Simulation summary

HF adsorbed on α-cristobalite SiO2(101) with 2.4 × 10¹⁴ OSiMe3 and 2.4 × 10¹⁴ OH per cm², molecularly adsorbed at 0.61 per nm² by RPA@PBEsol//r²SCAN+rVV10 (remark: not checked against measurements; one of several forms of this termination) → adsorption energy E_ads (negative = exothermic) -0.49 eV